Calculated properties

HISS run on tetragonal Ta8Co intermetallic [No. 139], (110) facet, 13.5 Å thick film finished: density of states within about 0.2 eV of the Fermi energy = 0.627 states/eV per atom
HSEsol run on trigonal hafnium titanium nitride (HfTiN) [No. 156], (11-20) facet, 9.3 Å thick film finished: density of states within about 0.2 eV of the Fermi energy = 0.450 states/eV per atom
GGA-PBEsol run on tetragonal ZrCo2Ni4 intermetallic [No. 139], (101) facet, 3.7 Å thick film finished: density of states within about 0.2 eV of the Fermi energy = 1.233 states/eV per atom, spin polarization around the Fermi energy = -64.45 %, maximum site-projected spin moment = 1.698 μB
optB86b-vdW run on YNi4Sb2 [P42/mnm], (100) surface, 7.4 Å film finished: density of states within about 0.2 eV of the Fermi energy = 1.265 states/eV per atom
HSE run on Y2RuCo [Fm-3m], (110) surface, 11.8 Å film finished: density of states within about 0.2 eV of the Fermi energy = 0.472 states/eV per atom, spin polarization around the Fermi energy = -19.79 %, maximum site-projected spin moment = 1.812 μB
HSE run on Cu5GaAl2 [I4/mmm], (100) surface, 6.3 Å film (remark: doubtful) finished: density of states within about 0.2 eV of the Fermi energy = 0.273 states/eV per atom
GGA-PBEsol run on orthorhombic manganese rhodium germanide (Mn2Rh3Ge) [No. 65], (010) facet, 6.4 Å thick film finished: density of states within about 0.2 eV of the Fermi energy = 0.832 states/eV per atom, spin polarization around the Fermi energy = 26.61 %, maximum site-projected spin moment = 3.889 μB
DFT-LDA run on (100) tetragonal Y3PSb2 surface [No. 139], 6.3 Å thick film finished: density of states within about 0.2 eV of the Fermi energy = 0.534 states/eV per atom
GGA-PBEsol run on tetragonal calcium nickel silicide (CaNi4Si2) [No. 140], (101) facet, 7.6 Å thick film finished: density of states within about 0.2 eV of the Fermi energy = 0.614 states/eV per atom
r²SCAN+D3(BJ)-ATM run on BaPdAg2Ga4 [R-3m], (10-10) surface, 5.1 Å film (remark: doubtful) finished: density of states within about 0.2 eV of the Fermi energy = 0.433 states/eV per atom
vdW-DF3-opt2 run on tetragonal V4MoPt5 intermetallic [No. 123] finished: density of states within about 0.2 eV of the Fermi energy = 0.767 states/eV per atom
DFT-LDA run on In5As3Sb2 [C2/m] finished: density of states within about 0.2 eV of the Fermi energy = 0.574 states/eV per atom
r²SCAN run on orthorhombic zirconium titanium nitride (ZrTiN) [No. 59], (010) facet, 10.3 Å thick film finished: density of states within about 0.2 eV of the Fermi energy = 0.703 states/eV per atom
r²SCAN run on rhombohedral Sn2Se3 (tin sesquiselenide) [No. 166], two-dimensional crystal, N = 2 layers finished: density of states within about 0.2 eV of the Fermi energy = 0.341 states/eV per atom
r²SCAN+SOC run on NbRh2Al3 [P4/mmm], (110) surface, 6.2 Å film finished: density of states within about 0.2 eV of the Fermi energy = 0.668 states/eV per atom
HSE run on hexagonal tantalum chromium aluminum carbide (TaCrAlC) [No. 186], (10-10) facet, 10.3 Å thick film finished: density of states within about 0.2 eV of the Fermi energy = 0.314 states/eV per atom, spin polarization around the Fermi energy = 21.52 %, maximum site-projected spin moment = 3.006 μB
r²SCAN+SOC run on tetragonal lanthanum gold zinc germanide (LaAuZn2Ge) [No. 107], (100) facet, 4.2 Å thick film finished: density of states within about 0.2 eV of the Fermi energy = 0.696 states/eV per atom
HSEsol run on rhombohedral titanium cobalt silicide (TiCoSi4) [No. 166], (11-20) facet, 5.4 Å thick film finished: density of states within about 0.2 eV of the Fermi energy = 0.313 states/eV per atom
DFT-LDA run on magnesium copper phosphide (MgCu4P2), thin (001)-oriented layer, roughly 9 angstroms thick, using the ordered phase's crystallographic axes finished: density of states within about 0.2 eV of the Fermi energy = 0.164 states/eV per atom
r²SCAN run on tetragonal Ga6Sn intermetallic [No. 125], (101) facet, 9.4 Å thick film (remark: doubtful) finished: density of states within about 0.2 eV of the Fermi energy = 0.407 states/eV per atom
DFT-LDA run on monoclinic Ca4IrZn intermetallic [No. 15], (001) facet, 11.0 Å thick film finished: density of states within about 0.2 eV of the Fermi energy = 0.760 states/eV per atom
HSE run on tetragonal yttrium manganese palladium silicide (YMnPdSi2) [No. 119], (100) facet, 8.0 Å thick film finished: density of states within about 0.2 eV of the Fermi energy = 0.326 states/eV per atom, spin polarization around the Fermi energy = 32.92 %, maximum site-projected spin moment = 4.141 μB
r²SCAN run on cubic HoTl3 intermetallic [No. 221] finished: density of states within about 0.2 eV of the Fermi energy = 1.739 states/eV per atom, average Fermi velocity = 2.397 10⁵ m/s, spin polarization around the Fermi energy = -73.54 %, maximum site-projected spin moment = 3.742 μB
DFT-LDA run on tetragonal ScZr4Co5 intermetallic [No. 123] finished: density of states within about 0.2 eV of the Fermi energy = 1.122 states/eV per atom, maximum site-projected spin moment = 0.002 μB
DFT-LDA run on Sc5Si2Te2, (001) film, about 11 Å thick (on the ordered crystal's own axes), with Y for the outermost Sc finished: density of states within about 0.2 eV of the Fermi energy = 0.963 states/eV per atom
r²SCAN run on monoclinic zirconium nitride (Zr6N5) [No. 12], (110) facet, 4.6 Å thick film finished: density of states within about 0.2 eV of the Fermi energy = 0.640 states/eV per atom
HSE12 run on tetragonal Zr4RhGa intermetallic [No. 97], (100) facet, 13.3 Å thick film finished: density of states within about 0.2 eV of the Fermi energy = 0.537 states/eV per atom
vdW-DF-cx run on Ti2Au [I4/mmm], (001) surface, 11.1 Å film finished: density of states within about 0.2 eV of the Fermi energy = 1.581 states/eV per atom
GGA-PBEsol run on (100) monoclinic Pd8SbSe2 surface [No. 12], 13.9 Å thick film finished: density of states within about 0.2 eV of the Fermi energy = 0.467 states/eV per atom
HSE run on orthorhombic Fe5Ga intermetallic [No. 65], (100) facet, 7.8 Å thick film finished: density of states within about 0.2 eV of the Fermi energy = 0.284 states/eV per atom, spin polarization around the Fermi energy = -7.85 %, maximum site-projected spin moment = 3.281 μB
r²SCAN run on orthorhombic LaRhSn2 intermetallic [No. 63], (001) facet, 6.9 Å thick film finished: density of states within about 0.2 eV of the Fermi energy = 0.693 states/eV per atom
r²SCAN+rVV10 run on CoPt [R3m] finished: density of states within about 0.2 eV of the Fermi energy = 0.875 states/eV per atom, spin polarization around the Fermi energy = -52.00 %, maximum site-projected spin moment = 2.137 μB; vs measured: CoPt (CuAuI type, P4/mmm): ordered moment 1.6 μB (for Co, ordered)